We ran TASK on a stack of amorphous SiO2 on β-Ga2O3(010) (interface 1) (remark: one small model of the interface; the same calculation in HSE06 missed its lab check) and found that its valence band offset (VBM of β-Ga2O3 less that of amorphous SiO2) is 0.62 eV and its conduction band offset (CBM of amorphous SiO2 less that of β-Ga2O3) is 3.66 eV.
When a vertical heterostructure of one SnS₂ monolayer on one polar α-In₂Se₃-type Ga₂S₃ monolayer (1×1 on 1×1 cells, the polar layer strained to fit, the polar layer's dipole away from SnS2, which lies on its sixfold side) is calculated with HSE06 on r2SCAN+rVV10 geometries (remark: not checked against measurements), the VBM energy difference ΔE_VBM (SnS₂ minus polar layer) is 0.214 eV, the energy of the highest SnS₂ valence state with respect to the vacuum underneath the polar layer is -5.805 eV, the conduction band offset of SnS₂ relative to the polar layer is 0.061 eV and the lowest conduction-band energy of SnS₂ referred to the vacuum on the polar-layer side of the heterostructure is -3.333 eV.
When an a-La₂O₃/a-SiO₂ stack (interface 1) is calculated with HSE06 (remark: one small model of the interface; this method missed its lab check), the valence band maximum of amorphous La₂O₃ relative to that of amorphous SiO₂ is 2.05 eV and the conduction band offset (CBO) of amorphous SiO₂ relative to amorphous La₂O₃, positive if the SiO₂ CBM is higher is 0.70 eV.
We ran HSE06 on r2SCAN+rVV10 geometries on a vertical heterostructure of one ZrSe₂ monolayer on one polar α-In₂Se₃-type Ga₂Se₃ monolayer (1×1 on 1×1 cells, the polar layer strained to fit, the polar layer's dipole away from ZrSe2, which lies on its sixfold side) (remark: not checked against measurements) and found that its VBM energy difference ΔE_VBM (ZrSe₂ minus polar layer) is 0.496 eV, its energy of the highest ZrSe₂ valence state with respect to the vacuum underneath the polar layer is -4.895 eV, its conduction band offset of ZrSe₂ relative to the polar layer is -0.264 eV and its lowest conduction-band energy of ZrSe₂ referred to the vacuum on the polar-layer side of the heterostructure is -3.734 eV.